Simulation summary

Q: What does PBEsol give for Pd$_{5}$Al (space group Cmmm) (remark: doubtful: the average over energy may be far from the value at the Fermi level itself, and can even change the other way)?
A: The electronic DOS in a window of about ±0.2 eV centered on the Fermi energy is 0.883 states/eV per atom.

Q: What does PBEsol give for CaRhCoP$_{2}$ (space group I$\bar{4}$m2) (at a pressure of 12 GPa)?
A: The electronic DOS in a window of about ±0.2 eV centered on the Fermi energy is 0.620 states/eV per atom and the maximum site-projected spin moment is 0.000 μB.